- V6PdGa (Pm-3, no. 200): r2SCAN states at the Fermi level per eV per atom of its element (V 3d) 1.15, states at the Fermi level per eV per atom of its element (Pd 4d) 0.33, states at the Fermi level per eV per atom of its element (Ga 4s) 0.025, states at the Fermi level per eV per atom of its element (Ga 4p) 0.24